| crystal | space group | theory | result |
|---|---|---|---|
| triclinic BaSr2CuF8 | P-1, #2 | r2SCAN shifted to the HSE06 gap | n∞ 1.45; electronic contribution to the dielectric constant 2.11; real refractive index (589 nm) 1.46; double refraction at long wavelengths 0.034; birefringence at 589 nm 0.036; constringence 100 |
| Dy3WO6(BO3) | P63 | DFT (r2SCAN) | per-atom electron population of the occupied Dy(5d) states 1.1; band center ε_5d − E_VBM of occupied Dy states -2.69 eV; per-atom electron population of the occupied W(5d) states 3.0; band center ε_5d − E_VBM of occupied W states -4.09 eV; per-atom electron population of the occupied B(2p) states 1.0; band center ε_2p − E_VBM of occupied B states -4.34 eV |
| monoclinic TlCeAlS4 | P21/m, #11 | r2SCAN+rVV10 | per-atom electron population of the occupied Al(3p) states 1.6; per-atom electron population of the occupied S(3p) states 4.6; band center ε_3p − E_VBM of occupied S states -2.09 eV |
| tetragonal Zr5MoZn4 | P4/mmm, #123 | DFT (r2SCAN) | absorptive part ε2 of the interband dielectric function averaged from 800 to 2500 nm 36 |